Simulation summary

SiH3CH2CHCH2* decomposition to CH2CHCH2* + SiH3* on an Ni-terminated δ-Ni2Si(100) slab with axes labelled so that b < a < c by rev-vdW-DF2 (remark: not checked against measurements) -> ΔrE for separately adsorbed species -0.18 eV
zinc-blende indium arsenide, point defect B_As, q = -2, defect density 1×10²⁰ cm⁻³, without phonon-carrier scattering by r²SCAN + T-matrix and Boltzmann transport (remark: this method missed its lab check on dopants that give free carriers; the defect's scattering is probably a little low; the host's gap nearly or wholly closes in this functional) -> κ_lat at room temperature with boundary scattering (L = 20 nm) 2.83 W/m·K, κ_lat at room temperature with boundary scattering (L = 100 nm) 5.93 W/m·K, κ_lat at room temperature with boundary scattering (L = 1000 nm) 11.8 W/m·K
Ir(acac)3(ads) on Ir(211), acac: acetylacetonate by r²SCAN+rVV10//rev-vdW-DF2 (remark: the same calculation in rev-vdW-DF2 missed its lab check on binding energies) -> free energy of adsorption with harmonic vibrational contributions at 200 °C and 10 Pa -2.29 eV, free energy of adsorption with harmonic vibrational contributions at 300 °C and 10 Pa -1.93 eV, free energy of adsorption with harmonic vibrational contributions at 400 °C and 10 Pa -1.58 eV
amorphous multicomponent oxide with In, Ga and Zn cations in a mole ratio of 5:1:6, O atom (bonded to 2 In and 1 Zn; 2.63 Å from the defect) at interstitial H (charge +1; as a hydroxyl; nearest metals In at 2.6 Å, In at 2.6 Å, In at 2.7 Å, In at 2.8 Å and Zn at 3.5 Å) by LAK on r²SCAN geometries (remark: such values missed their lab check; a learned potential made the glass; includes a lasting rearrangement of the glass; the sign means little, as η is near 1) -> C_Q(¹⁷O) -4.82 MHz
OH-terminated 4H-SiC(0001) (one OH per surface Si atom), HfCl4 adsorbed, supercell area of 0.98 nm² by r²SCAN+rVV10 (remark: on the hexagonally stacked one of this polytype's two terraces) -> supercell dipole moment change due to adsorption, positive when the positive end points to the vacuum -1.01 e Å, zero-point vibrational energy correction to E_ads -0.02 eV, harmonic adsorption entropy at 250 °C and 1 bar -195 J/(mol K)
low-density amorphous InGaZnO4 (5.53 g/cm³), Zn atom (bonded to 4 O; 3.84 Å from the defect) at an O vacancy holding two H (charge +2; as one H on metal and a hydroxyl; the missing O was bonded to 1 In and 2 Ga; nearest metals Ga at 1.7 Å, In at 2.2 Å, Ga at 2.5 Å, Zn at 3.0 Å and Ga at 3.5 Å) by LAK on r²SCAN geometries (remark: such values missed their lab check; a learned potential made the glass) -> ⁶⁷Zn quadrupole coupling C_Q (eQV_zz/h) 27.4 MHz
amorphous multicomponent oxide with In, Ga and Zn cations in a mole ratio of 2:1:2, O atom (bonded to 1 In and 2 Zn at 1.87 to 2.08 Å), pristine, quenched model 4 by LAK on r²SCAN geometries (remark: such values missed their lab check; a learned potential made the glass) -> C_Q(¹⁷O) 3.95 MHz
Nb2N (P-31m), Ag migration by the vacancy mechanism, on Nb's site, paired with a vacancy of Nb by RPBE on r²SCAN geometries (remark: not checked against measurements) -> solute–vacancy binding enthalpy at 0 K (positive when the pair is bound) 0.34 eV
aqueous Si–N cleavage of the Si(NHSiH3)F2-NHSiH3 cluster model of SiN_x with water as the reactant and H3PO4 as the promoter, 3 additional explicit water molecules, 1 M etchant, associative pathway, not the lowest path found by ωB97M-V/SMD//B3LYP-D4 (remark: this method missed its lab check; ωB97M-V's Si-N barriers are far below those from measured etch rates) -> largest free energy barrier at 25 °C measured from the reactants or any preceding minimum 66.9 kJ mol⁻¹
water-solvated Si(OH)3-OSO2OH, reactant, before attack at the bond written as a dash by ωB97M-V/SMD//B3LYP-D4 -> Wiberg bond index of the Si–O bond to the leaving group 0.59, central Si atomic charge (IAO) 1.98 e, IAO partial charge of the leaving oxygen atom -0.93 e, orbital energy of the HOMO -11.837 eV, orbital energy of the possibly diffuse LUMO 0.480 eV
aqueous [Ge(C2O4)(OH)4]²⁻, octahedral, singlet, ligand bound by 2 carboxyl O; ligand, in any protonation state: oxalate by B3LYP-D4/C-PCM with 12 explicit outer waters -> average distance from germanium to the coordinated carboxyl oxygen 2.043 angstrom, mean Ge–O(hydroxo) distance 1.862 angstrom, number of hydrogen bonds accepted from the solute by outer-shell water molecules 3, number of hydrogen bonds accepted from outer-sphere water molecules 8
a-SiCN:H (21 at.% H, Si46N32C26H28), one CH4 molecule by PBE0-D3(BJ) on r²SCAN+rVV10 geometries (remark: not checked against measurements; the glass is a bond-switching model; for the intact gas, which may also react with the glass; in some cells counted from a lower form of the glass) -> insertion energy at the most favorable site (from the gas phase, negative when bound, median across 5 cells) -0.38 eV
clean (111) facet of Cu, inhibitor layer of 2,2,6,6-tetramethyl-3,5-heptanedione (enol) (bound by Hthd → C11H19O2* + ½ H2), supercell area of 1.48 nm² by optB88-vdW//r²SCAN+rVV10 (remark: r2SCAN+rVV10 missed its lab check on layers' densities and losses) -> coverage-dependent reaction energy per added molecule (0 to 0.7 molecules per nm²) -0.68 eV, coverage-dependent reaction energy per added molecule (0.7 to 1.3 molecules per nm²) -0.72 eV, coverage-dependent reaction energy per added molecule (1.3 to 2 molecules per nm²) 0.27 eV
otherwise clean Si(001)-2×1, with its top layer of Ge, reaction GeH3* → GeH2* + H* (decomposition of an adsorbed fragment; the group's H moves to a surface Ge atom that is three or more bonds from its site, and its Ge atom bonds to a surface Ge atom that is two bonds from its site) at the two atoms of one dimer (Ge-GeH3 and Ge-H), 2.36 nm² cell by r²SCAN+rVV10 (remark: a state with two lone dangling bonds may have a lower, spin-polarized form) -> ZPE correction to the reaction energy 0.00 eV
gas-phase reaction AuMe3(SMe2) → AuMe3 + Me2S by CCSD(T)//PBE0-D3(BJ) -> ΔH_diss(298 K) of the bond 116.9 kJ mol⁻¹
beta-silicon nitride, (V_N + Si_N) complex, 3-fold Si-coordinated N site (mean distance 1.74 Å) and 3-fold Si-coordinated N site (mean distance 1.74 Å), total magnetic moment 0 μB for q = -2 and 1 μB for q = -3 by HISS -> configuration coordinate displacement ΔQ for the -2/-3 transition 1.58 amu^½ Å, maximum ionic displacement between the -2 and -3 charge states 0.14 angstrom